- rhombohedral LiThNSe (space group R-3m): HSE06 calculated lowest direct band-gap energy E_dir 2.907 eV
- orthorhombic barium cobalt antimonide (BaCo2Sb2) (space group Fmmm): PBEsol+DMFT largest persistent d-electron local moment in the paramagnet 0.523 μ_B, max. instantaneous d moment 1.452 μ_B, ratio of the quasiparticle effective mass to the band mass 1.832
- rhombohedral magnesium scandium selenide (MgSc2Se4) (space group R-3m): PET-OMAD-S+D3(BJ) (machine-learned potential) cell volume per atom 25 Å³ per atom
- MoCu2Al (space group P63/mmc): SevenNet-0 (machine-learned potential) stiffness matrix element C11 -95.25 GPa, stiffness matrix element C12 388.3 GPa, stiffness matrix element C13 83.32 GPa, stiffness matrix element C33 172.2 GPa, stiffness matrix element C44 11.67 GPa
- BaYF5 (space group P4/mmm): r2SCAN+D3(BJ) lowest zone-center optical phonon frequency (negative if imaginary) 97.15 cm-1, one-third of the trace of the high-frequency dielectric tensor 2.557, static refractive index n(0) averaged over directions 1.599, linear birefringence (e-ray index minus o-ray index) -0.024
- Cs2SeS2 (space group Cmc21): N12 electron effective mass 0.64 m_0
- trigonal potassium lithium palladium chloride (KLiPdCl6) (space group P312): mBEEF (remark: doubtful) electron effective mass 4.31 m_0
- monoclinic AgAl2O3Cl (space group Cm): HSE06 bulk modulus B_0 68 GPa